PET-OMat-S (machine-learned potential) run on CoAl5 (P4/mmm) finished: bulk modulus = 93 GPa
PET-OMAD-S (machine-learned potential) run on ZrTa3Ga2 (Fmm2) finished: energy of formation = -0.31 eV per atom
r2SCAN meta-GGA run on Ag2GeSSe2 (Cmc21), (001)-plane biaxial strain: +1.2% finished: energy relative to the unstrained cell = 1.522 meV/atom, mean in-plane stress, positive in tension = 0.873 GPa
HSE06 hybrid DFT run on La2AuZnSi2 (P-6m2) (remark: doubtful: it includes the strain energy of another functional's geometry) finished: energy of formation = -0.80 eV per atom